Calculated properties

* Sn2PbSi5 (Cmm2): r2SCAN meta-GGA volume 25.6 Å³/atom
* Sc2SiGeO7 (Cm, no. 8), -1.5% biaxial strain in the (001) plane: rigid-ion Morse (force field) volume 11.9 Å³/atom